DFT results

[r2SCAN with spin–orbit coupling] Sr₂MoO₅ (P1, triclinic), electron carriers: 600 K Seebeck coefficient when doped to 1e+18 carriers per cubic centimeter = -783 μV/K, 600 K Seebeck coefficient when doped to 1e+19 carriers per cubic centimeter = -585 μV/K, 600 K Seebeck coefficient when doped to 1e+20 carriers per cubic centimeter = -387 μV/K, 600 K Seebeck coefficient when doped to 1e+21 carriers per cubic centimeter = -192 μV/K
[HSE06 with spin–orbit coupling] NaSbF₆ (Fm3̄m, cubic), electron carriers: 600 K Seebeck coefficient when doped to 1e+18 carriers per cubic centimeter = -559 μV/K, 600 K Seebeck coefficient when doped to 1e+19 carriers per cubic centimeter = -362 μV/K, 600 K Seebeck coefficient when doped to 1e+20 carriers per cubic centimeter = -176 μV/K, 600 K Seebeck coefficient when doped to 1e+21 carriers per cubic centimeter = -51 μV/K
[r2SCAN with spin–orbit coupling] BiAsTe₃ (P2₁/m, monoclinic), electron carriers (remark: The undoped crystal's own electrons and holes change the coefficient by 10 μV/K or more up to 10¹⁸ per cm³ at 300 K, up to 10¹⁹ at 600 K and up to 10²⁰ at 900 K, and the second set's often at heavier doping and lower temperature too. Those values hang on the gap, and on giving electrons and holes the same relaxation time. r2SCAN usually makes a gap too narrow. HSE06 gives these bands a gap of 0.40 eV): 600 K Seebeck coefficient when doped to 1e+18 carriers per cubic centimeter = -91 μV/K, 600 K Seebeck coefficient when doped to 1e+19 carriers per cubic centimeter = -201 μV/K, 600 K Seebeck coefficient when doped to 1e+20 carriers per cubic centimeter = -192 μV/K, 600 K Seebeck coefficient when doped to 1e+21 carriers per cubic centimeter = -47 μV/K
[r2SCAN with spin–orbit coupling] BaMgTe₂O₇ (Ama2, orthorhombic), electron carriers: 600 K Seebeck coefficient when doped to 1e+18 carriers per cubic centimeter = -646 μV/K, 600 K Seebeck coefficient when doped to 1e+19 carriers per cubic centimeter = -447 μV/K, 600 K Seebeck coefficient when doped to 1e+20 carriers per cubic centimeter = -250 μV/K, 600 K Seebeck coefficient when doped to 1e+21 carriers per cubic centimeter = -65 μV/K
[r2SCAN with spin–orbit coupling] CuGePS (R3m, rhombohedral), p-type conduction (remark: The undoped crystal's own electrons and holes change the coefficient by 10 μV/K or more up to 10¹⁹ per cm³ at 300 K, up to 10²⁰ at 600 K and up to 10²⁰ at 900 K, and the second set's often at heavier doping and lower temperature too. Those values, of which some even have their sign reversed, hang on the gap, and on giving electrons and holes the same relaxation time. r2SCAN usually makes a gap too narrow. HSE06 gives these bands a gap of 0.63 eV): 600 K Seebeck coefficient when doped to 1e+18 carriers per cubic centimeter = -77 μV/K, 600 K Seebeck coefficient when doped to 1e+19 carriers per cubic centimeter = -60 μV/K, 600 K Seebeck coefficient when doped to 1e+20 carriers per cubic centimeter = 90 μV/K, 600 K Seebeck coefficient when doped to 1e+21 carriers per cubic centimeter = 75 μV/K
[r2SCAN with spin–orbit coupling] MgCdZn2O4 (I-42m), electrons: 600 K Seebeck coefficient when doped to 1e+18 carriers per cubic centimeter = -397 μV/K, 600 K Seebeck coefficient when doped to 1e+19 carriers per cubic centimeter = -208 μV/K, 600 K Seebeck coefficient when doped to 1e+20 carriers per cubic centimeter = -70 μV/K
[r2SCAN with spin–orbit coupling] Ba₃AlSb₃ (Cmce, orthorhombic), p-type conduction (remark: The undoped crystal's own electrons and holes change the coefficient by 10 μV/K or more up to 10¹⁸ per cm³ at 600 K and up to 10¹⁹ at 900 K, and the second set's often at heavier doping and lower temperature too. Those values hang on the gap, and on giving electrons and holes the same relaxation time. r2SCAN usually makes a gap too narrow. HSE06 gives these bands a gap of 0.80 eV): 600 K Seebeck coefficient when doped to 1e+18 carriers per cubic centimeter = 582 μV/K, 600 K Seebeck coefficient when doped to 1e+19 carriers per cubic centimeter = 426 μV/K, 600 K Seebeck coefficient when doped to 1e+20 carriers per cubic centimeter = 239 μV/K, 600 K Seebeck coefficient when doped to 1e+21 carriers per cubic centimeter = 76 μV/K
[HSE06 with spin–orbit coupling] MgPt₃O₆ (Cmmm, orthorhombic), electron carriers: 600 K Seebeck coefficient when doped to 1e+18 carriers per cubic centimeter = -761 μV/K, 600 K Seebeck coefficient when doped to 1e+19 carriers per cubic centimeter = -563 μV/K, 600 K Seebeck coefficient when doped to 1e+20 carriers per cubic centimeter = -366 μV/K, 600 K Seebeck coefficient when doped to 1e+21 carriers per cubic centimeter = -182 μV/K
[HSE06 with spin–orbit coupling] hexagonal Li2O2 (P63/mmc), electrons: 600 K Seebeck coefficient when doped to 1e+18 carriers per cubic centimeter = -624 μV/K, 600 K Seebeck coefficient when doped to 1e+19 carriers per cubic centimeter = -426 μV/K, 600 K Seebeck coefficient when doped to 1e+20 carriers per cubic centimeter = -234 μV/K, 600 K Seebeck coefficient when doped to 1e+21 carriers per cubic centimeter = -84 μV/K
[r2SCAN with spin–orbit coupling] double perovskite NaLaMgWO₆ (C2/m, monoclinic), p-type conduction: 600 K Seebeck coefficient when doped to 1e+18 carriers per cubic centimeter = 805 μV/K, 600 K Seebeck coefficient when doped to 1e+19 carriers per cubic centimeter = 607 μV/K, 600 K Seebeck coefficient when doped to 1e+20 carriers per cubic centimeter = 409 μV/K, 600 K Seebeck coefficient when doped to 1e+21 carriers per cubic centimeter = 213 μV/K
[HSE06 with spin–orbit coupling] TaSb2 (C2/m), electrons: 600 K Seebeck coefficient when doped to 1e+18 carriers per cubic centimeter = -31 μV/K, 600 K Seebeck coefficient when doped to 1e+19 carriers per cubic centimeter = -32 μV/K, 600 K Seebeck coefficient when doped to 1e+20 carriers per cubic centimeter = -46 μV/K, 600 K Seebeck coefficient when doped to 1e+21 carriers per cubic centimeter = -47 μV/K
[r2SCAN with spin–orbit coupling] Bi4TeS5 (C2/m), electrons (remark: The undoped crystal's own electrons and holes change the coefficient by 10 μV/K or more up to 10¹⁸ per cm³ at 300 K, up to 10¹⁹ at 600 K and up to 10²⁰ at 900 K, and the second set's often at heavier doping and lower temperature too. Those values hang on the gap, and on giving electrons and holes the same relaxation time. r2SCAN usually makes a gap too narrow. HSE06 gives these bands a gap of 0.33 eV): 600 K Seebeck coefficient when doped to 1e+18 carriers per cubic centimeter = -153 μV/K, 600 K Seebeck coefficient when doped to 1e+19 carriers per cubic centimeter = -207 μV/K, 600 K Seebeck coefficient when doped to 1e+20 carriers per cubic centimeter = -119 μV/K, 600 K Seebeck coefficient when doped to 1e+21 carriers per cubic centimeter = -48 μV/K
[HSE06 with spin–orbit coupling] K₄ZnAs₂ (R3̄m, rhombohedral), p-type conduction: 600 K Seebeck coefficient when doped to 1e+18 carriers per cubic centimeter = 801 μV/K, 600 K Seebeck coefficient when doped to 1e+19 carriers per cubic centimeter = 602 μV/K, 600 K Seebeck coefficient when doped to 1e+20 carriers per cubic centimeter = 404 μV/K, 600 K Seebeck coefficient when doped to 1e+21 carriers per cubic centimeter = 202 μV/K
[HSE06 with spin–orbit coupling] CdSe (R3m, rhombohedral), electron carriers: 600 K Seebeck coefficient when doped to 1e+18 carriers per cubic centimeter = -309 μV/K, 600 K Seebeck coefficient when doped to 1e+19 carriers per cubic centimeter = -135 μV/K
[HSE06 with spin–orbit coupling] Ba₂SrMoO₆ (C2/m, monoclinic), electron carriers: 600 K Seebeck coefficient when doped to 1e+18 carriers per cubic centimeter = -671 μV/K, 600 K Seebeck coefficient when doped to 1e+19 carriers per cubic centimeter = -473 μV/K, 600 K Seebeck coefficient when doped to 1e+20 carriers per cubic centimeter = -281 μV/K, 600 K Seebeck coefficient when doped to 1e+21 carriers per cubic centimeter = -116 μV/K
[HSE06 with spin–orbit coupling] MgIn₂GeN₄ (I4̄2m, tetragonal), electron carriers: 600 K Seebeck coefficient when doped to 1e+18 carriers per cubic centimeter = -358 μV/K, 600 K Seebeck coefficient when doped to 1e+19 carriers per cubic centimeter = -174 μV/K, 600 K Seebeck coefficient when doped to 1e+20 carriers per cubic centimeter = -54 μV/K
[HSE06 with spin–orbit coupling] Ba₃Te₄O₁₁ (P1̄, triclinic), p-type conduction (remark: The holes are so heavy that they may hop rather than move in bands, which the calculation assumes): 600 K Seebeck coefficient when doped to 1e+18 carriers per cubic centimeter = 757 μV/K, 600 K Seebeck coefficient when doped to 1e+19 carriers per cubic centimeter = 559 μV/K, 600 K Seebeck coefficient when doped to 1e+20 carriers per cubic centimeter = 360 μV/K, 600 K Seebeck coefficient when doped to 1e+21 carriers per cubic centimeter = 158 μV/K
[HSE06 with spin–orbit coupling] Sr₃B₆O₁₁F₂ (P2₁, monoclinic), p-type conduction (remark: The holes are so heavy that they may hop rather than move in bands, which the calculation assumes): 600 K Seebeck coefficient when doped to 1e+18 carriers per cubic centimeter = 770 μV/K, 600 K Seebeck coefficient when doped to 1e+19 carriers per cubic centimeter = 571 μV/K, 600 K Seebeck coefficient when doped to 1e+20 carriers per cubic centimeter = 372 μV/K, 600 K Seebeck coefficient when doped to 1e+21 carriers per cubic centimeter = 165 μV/K
[HSE06 with spin–orbit coupling] Sr₂SiO₄ (Fddd, orthorhombic), electron carriers: 600 K Seebeck coefficient when doped to 1e+18 carriers per cubic centimeter = -475 μV/K, 600 K Seebeck coefficient when doped to 1e+19 carriers per cubic centimeter = -280 μV/K, 600 K Seebeck coefficient when doped to 1e+20 carriers per cubic centimeter = -111 μV/K
[HSE06 with spin–orbit coupling] FeRuP4 (P2/m), electrons: 600 K Seebeck coefficient when doped to 1e+18 carriers per cubic centimeter = -625 μV/K, 600 K Seebeck coefficient when doped to 1e+19 carriers per cubic centimeter = -427 μV/K, 600 K Seebeck coefficient when doped to 1e+20 carriers per cubic centimeter = -236 μV/K, 600 K Seebeck coefficient when doped to 1e+21 carriers per cubic centimeter = -88 μV/K
[HSE06 with spin–orbit coupling] PbAl₂S₄ (Cccm, orthorhombic), electron carriers: 600 K Seebeck coefficient when doped to 1e+18 carriers per cubic centimeter = -610 μV/K, 600 K Seebeck coefficient when doped to 1e+19 carriers per cubic centimeter = -413 μV/K, 600 K Seebeck coefficient when doped to 1e+20 carriers per cubic centimeter = -220 μV/K, 600 K Seebeck coefficient when doped to 1e+21 carriers per cubic centimeter = -74 μV/K
[r2SCAN with spin–orbit coupling] Na2CaP4O12 (P4/nbm), holes: 600 K Seebeck coefficient when doped to 1e+18 carriers per cubic centimeter = 671 μV/K, 600 K Seebeck coefficient when doped to 1e+19 carriers per cubic centimeter = 473 μV/K, 600 K Seebeck coefficient when doped to 1e+20 carriers per cubic centimeter = 279 μV/K, 600 K Seebeck coefficient when doped to 1e+21 carriers per cubic centimeter = 110 μV/K
[HSE06 with spin–orbit coupling] MoS₂ (P6₃/mmc, hexagonal), p-type conduction: 600 K Seebeck coefficient when doped to 1e+18 carriers per cubic centimeter = 566 μV/K, 600 K Seebeck coefficient when doped to 1e+19 carriers per cubic centimeter = 369 μV/K, 600 K Seebeck coefficient when doped to 1e+20 carriers per cubic centimeter = 181 μV/K, 600 K Seebeck coefficient when doped to 1e+21 carriers per cubic centimeter = 87 μV/K
[r2SCAN with spin–orbit coupling] La₃ScO₆ (R3̄, rhombohedral), p-type conduction (remark: The holes are so heavy that they may hop rather than move in bands, which the calculation assumes): 600 K Seebeck coefficient when doped to 1e+18 carriers per cubic centimeter = 824 μV/K, 600 K Seebeck coefficient when doped to 1e+19 carriers per cubic centimeter = 626 μV/K, 600 K Seebeck coefficient when doped to 1e+20 carriers per cubic centimeter = 427 μV/K, 600 K Seebeck coefficient when doped to 1e+21 carriers per cubic centimeter = 230 μV/K
[r2SCAN with spin–orbit coupling] YSc3(BO3)4 (R32), holes: 600 K Seebeck coefficient when doped to 1e+18 carriers per cubic centimeter = 761 μV/K, 600 K Seebeck coefficient when doped to 1e+19 carriers per cubic centimeter = 563 μV/K, 600 K Seebeck coefficient when doped to 1e+20 carriers per cubic centimeter = 366 μV/K, 600 K Seebeck coefficient when doped to 1e+21 carriers per cubic centimeter = 178 μV/K
[HSE06 with spin–orbit coupling] AgMg2GaSe4 (I-42m), electrons: 600 K Seebeck coefficient when doped to 1e+18 carriers per cubic centimeter = -364 μV/K, 600 K Seebeck coefficient when doped to 1e+19 carriers per cubic centimeter = -178 μV/K, 600 K Seebeck coefficient when doped to 1e+20 carriers per cubic centimeter = -55 μV/K
[HSE06 with spin–orbit coupling] Ag3TaSe2S2 (Cmm2), electrons: 600 K Seebeck coefficient when doped to 1e+18 carriers per cubic centimeter = -699 μV/K, 600 K Seebeck coefficient when doped to 1e+19 carriers per cubic centimeter = -501 μV/K, 600 K Seebeck coefficient when doped to 1e+20 carriers per cubic centimeter = -305 μV/K, 600 K Seebeck coefficient when doped to 1e+21 carriers per cubic centimeter = -116 μV/K
[HSE06 with spin–orbit coupling] zinc-blende BeO, electron carriers: 600 K Seebeck coefficient when doped to 1e+18 carriers per cubic centimeter = -582 μV/K, 600 K Seebeck coefficient when doped to 1e+19 carriers per cubic centimeter = -385 μV/K, 600 K Seebeck coefficient when doped to 1e+20 carriers per cubic centimeter = -196 μV/K, 600 K Seebeck coefficient when doped to 1e+21 carriers per cubic centimeter = -59 μV/K
[HSE06 with spin–orbit coupling] ScTiTaO6 (P42nm), holes: 600 K Seebeck coefficient when doped to 1e+18 carriers per cubic centimeter = 668 μV/K, 600 K Seebeck coefficient when doped to 1e+19 carriers per cubic centimeter = 470 μV/K, 600 K Seebeck coefficient when doped to 1e+20 carriers per cubic centimeter = 275 μV/K, 600 K Seebeck coefficient when doped to 1e+21 carriers per cubic centimeter = 103 μV/K
[r2SCAN with spin–orbit coupling] La₃BiO₄Se₃ (Amm2, orthorhombic), p-type conduction: 600 K Seebeck coefficient when doped to 1e+18 carriers per cubic centimeter = 693 μV/K, 600 K Seebeck coefficient when doped to 1e+19 carriers per cubic centimeter = 495 μV/K, 600 K Seebeck coefficient when doped to 1e+20 carriers per cubic centimeter = 304 μV/K, 600 K Seebeck coefficient when doped to 1e+21 carriers per cubic centimeter = 146 μV/K
[r2SCAN with spin–orbit coupling] CuSe₂Cl (P2₁/c, monoclinic), p-type conduction (remark: The undoped crystal's own electrons and holes change the coefficient by 10 μV/K or more up to 10¹⁸ per cm³ at 600 K and up to 10¹⁹ at 900 K, and the second set's often at heavier doping and lower temperature too. Those values, of which some even have their sign reversed, hang on the gap, and on giving electrons and holes the same relaxation time. r2SCAN usually makes a gap too narrow. HSE06 gives these bands a gap of 1.52 eV): 600 K Seebeck coefficient when doped to 1e+18 carriers per cubic centimeter = 537 μV/K, 600 K Seebeck coefficient when doped to 1e+19 carriers per cubic centimeter = 528 μV/K, 600 K Seebeck coefficient when doped to 1e+20 carriers per cubic centimeter = 334 μV/K, 600 K Seebeck coefficient when doped to 1e+21 carriers per cubic centimeter = 152 μV/K
[HSE06 with spin–orbit coupling] CsNb(PO₄)₂ (C2/m, monoclinic), p-type conduction (remark: The holes are so heavy that they may hop rather than move in bands, which the calculation assumes): 600 K Seebeck coefficient when doped to 1e+18 carriers per cubic centimeter = 779 μV/K, 600 K Seebeck coefficient when doped to 1e+19 carriers per cubic centimeter = 580 μV/K, 600 K Seebeck coefficient when doped to 1e+20 carriers per cubic centimeter = 382 μV/K, 600 K Seebeck coefficient when doped to 1e+21 carriers per cubic centimeter = 188 μV/K